{"formula": "orthorhombic AlCo2Nb2", "sg": "Immm", "xc": "vdW-DF3-opt1", "electronic DOS in a window of about ±0.2 eV centered on the Fermi energy [states/eV per atom]": 1.023}